Simulation summary

1. a-InGaZnO4 (cooling rate 270 K/ps), In atom (bonded to 5 O; 2.70 Å from the defect) at interstitial H (charge +1; as a hydroxyl; nearest metals Zn at 2.6 Å, Ga at 2.7 Å, In at 2.7 Å, Zn at 2.7 Å and Zn at 2.8 Å): DFT-r2SCAN (remark: such values missed their lab check, which had only other elements; a learned potential made the glass) ¹¹⁵In C_Q -316 MHz, asymmetry parameter η of the electric field gradient tensor 0.12
2. amorphous In-Ga-Zn oxide (In:Ga:Zn = 4:2:3), In atom (bonded to 6 O at 2.11 to 2.37 Å), defect-free, quenched sample 3: HSE06 on r²SCAN geometries (remark: such values missed their lab check, which had only other elements; a learned potential made the glass) ¹¹⁵In C_Q -172 MHz